Calculated properties

amorphous InGaZnO_x (In/Ga/Zn molar ratio 10/1/1), In atom (bonded to 6 O; 3.38 Å from the defect) at an O vacancy (charge +2; the missing O was bonded to 2 In and 1 Zn; nearest metals In at 2.1 Å, Zn at 2.2 Å, In at 2.6 Å, In at 3.3 Å and In at 3.4 Å) by LAK on r²SCAN geometries (remark: such values missed their lab check, which had only other elements; a learned potential made the glass) -> ¹¹⁵In nuclear quadrupole coupling constant (C_Q) -269 MHz
amorphous InGaZnO4 of low density (5.24 g/cm³), In atom (bonded to 5 O; 2.72 Å from the defect) at an O vacancy holding one H (charge -1; as H on metal; the missing O was bonded to 1 In, 1 Ga and 1 Zn; nearest metals In at 1.5 Å, Ga at 1.7 Å, Zn at 1.9 Å, Zn at 3.4 Å and Zn at 3.4 Å) by LAK on r²SCAN geometries (remark: such values missed their lab check, which had only other elements; a learned potential made the glass; metals trap two of the electrons, and in HSE06 such forms are almost never as stable as charge +1) -> ¹¹⁵In nuclear quadrupole coupling constant (C_Q) -220 MHz
a-In-Ga-O (cation ratio In:Ga = 1:1), In atom (bonded to 5 O at 2.06 to 2.19 Å), defect-free, quenched sample 4 by r²SCAN with semicore states (remark: such values missed their lab check, which had only other elements; a learned potential made the glass) -> ¹¹⁵In nuclear quadrupole coupling constant (C_Q) 299 MHz
amorphous InGaZnO_x (In/Ga/Zn molar ratio 2/2/1), In atom (bonded to 6 O at 2.08 to 2.61 Å), defect-free, quenched sample 8 by r²SCAN with semicore states (remark: such values missed their lab check, which had only other elements; a learned potential made the glass) -> ¹¹⁵In nuclear quadrupole coupling constant (C_Q) -213 MHz
am-In$_{2}$O$_{3}$, In atom (bonded to 5 O; 3.04 Å from the defect) at an O vacancy (charge 0; the missing O was bonded to 3 In; nearest metals In at 1.5 Å, In at 1.8 Å, In at 3.0 Å, In at 3.6 Å and In at 3.7 Å) by LAK on r²SCAN geometries (remark: such values missed their lab check, which had only other elements; a learned potential made the glass) -> ¹¹⁵In nuclear quadrupole coupling constant (C_Q) -292 MHz
amorphous In-Ga-Zn oxide (In:Ga:Zn = 4:2:3), In atom (bonded to 5 O; 4.00 Å from the defect) at an O vacancy (charge 0; the missing O was bonded to 1 In, 1 Ga and 2 Zn; nearest metals Ga at 1.7 Å, Zn at 1.9 Å, Zn at 2.0 Å, In at 2.9 Å and Ga at 3.2 Å) by HSE06 on r²SCAN geometries (remark: such values missed their lab check, which had only other elements; a learned potential made the glass) -> ¹¹⁵In nuclear quadrupole coupling constant (C_Q) -202 MHz
a-In-Zn-O (cation ratio In:Zn = 5:1), In atom (bonded to 6 O at 2.06 to 2.33 Å), defect-free, quenched sample 2 by r²SCAN (remark: such values missed their lab check, which had only other elements; a learned potential made the glass) -> ¹¹⁵In nuclear quadrupole coupling constant (C_Q) 220 MHz, EFG asymmetry parameter η 0.89
amorphous In-Ga-Zn oxide (In:Ga:Zn = 2:1:1), In atom (bonded to 6 O; 3.80 Å from the defect) at interstitial H (charge +1; as a hydroxyl; nearest metals Zn at 2.5 Å, In at 2.7 Å, In at 2.8 Å, In at 3.2 Å and In at 3.2 Å) by LAK on r²SCAN geometries (remark: such values missed their lab check, which had only other elements; a learned potential made the glass) -> ¹¹⁵In nuclear quadrupole coupling constant (C_Q) -240 MHz